Task: estimate the r2SCAN on r2SCAN+rVV10 geometries result for intact adsorbed HfBr4 on amorphous SiO2 with 4.1 Si-CH3 groups/nm² (coverage 0.69 per nm²) (remark: one small patch, and a learned potential made the glass).
Answer: change in vacuum level on adsorption (after minus before) 1.12 eV